First-principles data

Q: What does r2SCAN+rVV10 give for PtBi₂O₄ (space group P4/ncc, No. 130)?
A: The magnetic moment per atom is 0.0 μB/atom.